crystal & symmetry & case & functional & remark & result \\
\hline
Zr5AlSb3 & P63/mcm & r2SCAN structure & r2SCAN+SOC + Boltzmann transport with a constant mean free path & the same calculation in r2SCAN missed its lab check & ordinary R_H (B ∥ a, B → 0, 295 K) 4.42 ×10⁻¹⁰ m³/C; low-field ordinary Hall coeff. (295 K, B ∥ c, n-type negative) -13.0 ×10⁻¹⁰ m³/C; orientation-averaged normal Hall coefficient at 295 K (low field, negative for n-type conduction) -1.37 ×10⁻¹⁰ m³/C \\
tetragonal LaNiAsO & P4/nmm, no. 129 & r2SCAN-relaxed structure & HSE06 + Boltzmann transport with a constant relaxation time & the same calculation in r2SCAN missed its lab check on Hall coefficients for a constant mean free path; the mean Hall coefficient's sign depends on the scattering that is assumed; so anisotropic that a polycrystal's value can lie far from the mean; numerically unsure, as it hardly conducts in one direction & ordinary R_H (B ∥ a, B → 0, 295 K) -2.54 ×10⁻¹⁰ m³/C; low-field ordinary Hall coeff. (295 K, B ∥ c, n-type negative) -1.09 ×10⁻¹⁰ m³/C; orientation-averaged normal Hall coefficient at 295 K (low field, negative for n-type conduction) -2.06 ×10⁻¹⁰ m³/C \\
hexagonal Au2InGa2 & P63/mmc, no. 194 & r2SCAN-relaxed structure & HSE06 + Boltzmann transport with a constant relaxation time & the same calculation in r2SCAN missed its lab check on Hall coefficients for a constant mean free path & ordinary R_H (B ∥ a, B → 0, 295 K) 0.058 ×10⁻¹⁰ m³/C; low-field ordinary Hall coeff. (295 K, B ∥ c, n-type negative) 1.58 ×10⁻¹⁰ m³/C; orientation-averaged normal Hall coefficient at 295 K (low field, negative for n-type conduction) 0.566 ×10⁻¹⁰ m³/C \\
AlB2-type CaGa2 & - & r2SCAN-relaxed structure & LAK + Boltzmann transport with a constant mean free path & the same calculation in r2SCAN missed its lab check; the lattice has imaginary phonons at 295 K in one or more functionals; a component's sign depends on the scattering that is assumed & ordinary R_H (B ∥ a, B → 0, 295 K) 0.062 ×10⁻¹⁰ m³/C; low-field ordinary Hall coeff. (295 K, B ∥ c, n-type negative) 8.35 ×10⁻¹⁰ m³/C; orientation-averaged normal Hall coefficient at 295 K (low field, negative for n-type conduction) 2.83 ×10⁻¹⁰ m³/C \\
orthorhombic TaRhSi & Pnma, no. 62 & after r2SCAN structural relaxation, unit cell with b < a < c & PBEsol + Boltzmann transport with a constant relaxation time & the same calculation in r2SCAN missed its lab check on Hall coefficients for a constant mean free path; the mean Hall coefficient's sign depends on the scattering that is assumed & ordinary R_H (B ∥ a, B → 0, 295 K) -3.45 ×10⁻¹⁰ m³/C; low-field ordinary Hall constant at 295 K for a field applied along the b direction (positive if hole-like) 4.19 ×10⁻¹⁰ m³/C; low-field ordinary Hall coeff. (295 K, B ∥ c, n-type negative) -21.6 ×10⁻¹⁰ m³/C; orientation-averaged normal Hall coefficient at 295 K (low field, negative for n-type conduction) -6.94 ×10⁻¹⁰ m³/C \\
sylvanite (AgAuTe4) & - & after r2SCAN structural relaxation, unit cell with b < a < c & r2SCAN+SOC + Boltzmann transport with a constant mean free path & the same calculation in r2SCAN missed its lab check; without dispersion, so weakly bound layers or chains may lie too far apart; its Fermi surface is small, so slight doping could change this greatly; it has a gap, or nearly one, in some functional, so may be no metal; so anisotropic that a polycrystal's value can lie far from the mean & orientation-averaged normal Hall coefficient at 295 K (low field, negative for n-type conduction) 204 ×10⁻¹⁰ m³/C \\
L12 ScPt3 & Pm-3m, no. 221 & - & RPBE + Boltzmann transport with electron-phonon scattering & the same calculation in r2SCAN missed its lab check on Hall coefficients for a constant mean free path & low-field ordinary Hall constant at 295 K (positive if hole-like) 2.52 ×10⁻¹⁰ m³/C; lattice-scattering-limited Hall mobility at 295 K 14 cm2/V·s \\
YCuSb2 & P4/nmm & r2SCAN structure & r2SCAN+SOC + Boltzmann transport with a constant mean free path & the same calculation in r2SCAN missed its lab check; the mean Hall coefficient's sign depends on the scattering that is assumed; so anisotropic that a polycrystal's value can lie far from the mean & ordinary R_H (B ∥ a, B → 0, 295 K) -2.17 ×10⁻¹⁰ m³/C; low-field ordinary Hall coeff. (295 K, B ∥ c, n-type negative) 3.20 ×10⁻¹⁰ m³/C; orientation-averaged normal Hall coefficient at 295 K (low field, negative for n-type conduction) -0.383 ×10⁻¹⁰ m³/C \\
La3Ga4Cl & I4/mcm & r2SCAN structure & LAK + Boltzmann transport with a constant mean free path & the same calculation in r2SCAN missed its lab check; the mean Hall coefficient's sign depends on the scattering that is assumed & ordinary R_H (B ∥ a, B → 0, 295 K) -7.90 ×10⁻¹⁰ m³/C; low-field ordinary Hall coeff. (295 K, B ∥ c, n-type negative) 5.81 ×10⁻¹⁰ m³/C; orientation-averaged normal Hall coefficient at 295 K (low field, negative for n-type conduction) -3.33 ×10⁻¹⁰ m³/C \\
orthorhombic YNiSi & Pnma, no. 62 & after r2SCAN structural relaxation, unit cell with b < a < c & r2SCAN+SOC + Boltzmann transport with a constant relaxation time & the same calculation in r2SCAN missed its lab check on Hall coefficients for a constant mean free path; so anisotropic that a polycrystal's value can lie far from the mean & ordinary R_H (B ∥ a, B → 0, 295 K) 5.58 ×10⁻¹⁰ m³/C; low-field ordinary Hall constant at 295 K for a field applied along the b direction (positive if hole-like) -0.934 ×10⁻¹⁰ m³/C; low-field ordinary Hall coeff. (295 K, B ∥ c, n-type negative) 3.19 ×10⁻¹⁰ m³/C; orientation-averaged normal Hall coefficient at 295 K (low field, negative for n-type conduction) 2.61 ×10⁻¹⁰ m³/C \\
molybdenum borosilicide T2 phase & - & r2SCAN-relaxed structure & PBEsol + Boltzmann transport with a constant relaxation time & the same calculation in r2SCAN missed its lab check on Hall coefficients for a constant mean free path & ordinary R_H (B ∥ a, B → 0, 295 K) -1.47 ×10⁻¹⁰ m³/C; low-field ordinary Hall coeff. (295 K, B ∥ c, n-type negative) -2.81 ×10⁻¹⁰ m³/C; orientation-averaged normal Hall coefficient at 295 K (low field, negative for n-type conduction) -1.92 ×10⁻¹⁰ m³/C \\
hexagonal HfPdGa & P-62c, no. 190 & r2SCAN-relaxed structure & r2SCAN + Boltzmann transport with a constant relaxation time & this method missed its lab check on Hall coefficients for a constant mean free path; so anisotropic that a polycrystal's value can lie far from the mean & ordinary R_H (B ∥ a, B → 0, 295 K) -13.3 ×10⁻¹⁰ m³/C; low-field ordinary Hall coeff. (295 K, B ∥ c, n-type negative) -10.2 ×10⁻¹⁰ m³/C; orientation-averaged normal Hall coefficient at 295 K (low field, negative for n-type conduction) -12.2 ×10⁻¹⁰ m³/C \\
CaGa2Al2 & I4/mmm & r2SCAN structure & r2SCAN+SOC + Boltzmann transport with a constant mean free path & the same calculation in r2SCAN missed its lab check; the mean Hall coefficient's sign depends on the scattering that is assumed; so anisotropic that a polycrystal's value can lie far from the mean & ordinary R_H (B ∥ a, B → 0, 295 K) 1.51 ×10⁻¹⁰ m³/C; low-field ordinary Hall coeff. (295 K, B ∥ c, n-type negative) -3.36 ×10⁻¹⁰ m³/C; orientation-averaged normal Hall coefficient at 295 K (low field, negative for n-type conduction) -0.115 ×10⁻¹⁰ m³/C \\
LaRhIn & P-62m & r2SCAN structure & LAK + Boltzmann transport with a constant relaxation time & the same calculation in r2SCAN missed its lab check on Hall coefficients for a constant mean free path; a component's sign depends on the scattering that is assumed & ordinary R_H (B ∥ a, B → 0, 295 K) -2.57 ×10⁻¹⁰ m³/C; low-field ordinary Hall coeff. (295 K, B ∥ c, n-type negative) -4.62 ×10⁻¹⁰ m³/C; orientation-averaged normal Hall coefficient at 295 K (low field, negative for n-type conduction) -3.25 ×10⁻¹⁰ m³/C \\
K3Au5In & Imma & r2SCAN structure, axes a < c < b & r2SCAN+SOC + Boltzmann transport with a constant relaxation time & the same calculation in r2SCAN missed its lab check on Hall coefficients for a constant mean free path & ordinary R_H (B ∥ a, B → 0, 295 K) -16.1 ×10⁻¹⁰ m³/C; low-field ordinary Hall constant at 295 K for a field applied along the b direction (positive if hole-like) -11.7 ×10⁻¹⁰ m³/C; low-field ordinary Hall coeff. (295 K, B ∥ c, n-type negative) -2.61 ×10⁻¹⁰ m³/C; orientation-averaged normal Hall coefficient at 295 K (low field, negative for n-type conduction) -10.1 ×10⁻¹⁰ m³/C \\
hexagonal ZrCo6Ge6 & P6/mmm, no. 191 & r2SCAN-relaxed structure & HSE06 + Boltzmann transport with a constant relaxation time & the same calculation in r2SCAN missed its lab check on Hall coefficients for a constant mean free path; so anisotropic that a polycrystal's value can lie far from the mean & ordinary R_H (B ∥ a, B → 0, 295 K) 1.93 ×10⁻¹⁰ m³/C; low-field ordinary Hall coeff. (295 K, B ∥ c, n-type negative) 5.33 ×10⁻¹⁰ m³/C; orientation-averaged normal Hall coefficient at 295 K (low field, negative for n-type conduction) 3.06 ×10⁻¹⁰ m³/C \\